Calculated properties

[r2SCAN] YHfCu (space group I4/mmm): average atomic basin volume of yttrium from Bader analysis = 18.8 Å3, average atomic basin volume of hafnium from Bader analysis = 20.1 Å3, average atomic basin volume of copper from Bader analysis = 27.7 Å3
[r²SCAN+U] Cs2RbNpCl6 (space group P21/c): average atomic basin volume of cesium from Bader analysis = 41.0 Å3, average atomic basin volume of rubidium from Bader analysis = 28.4 Å3, average atomic basin volume of neptunium from Bader analysis = 21.0 Å3, average atomic basin volume of chlorine from Bader analysis = 38.4 Å3